| Compound | System | Functional | Remark | Minimum bond distance r_min(Ti–N) [angstrom] | Maximum Ti–N bond length [angstrom] | Distance from surface Ti to the bonded In atom of the adsorbate [angstrom] |
|---|---|---|---|---|---|---|
| clean TiN(100) | surface Ti atom (bonded to 5 N, and to In of the adsorbate; 0.1 Å below the adsorbate-free surface's top heavy atom; one of 2 alike) beside the adsorbed product of the step InMe2* → InMe* + Me* (earlier: InMe3 dissociates at its bond to Me), surface coverage 0.86 nm⁻² | r2SCAN+rVV10 | the program warned about the relaxation's electronic state; the product may have lower forms | 2.03 | 2.18 | 2.81 |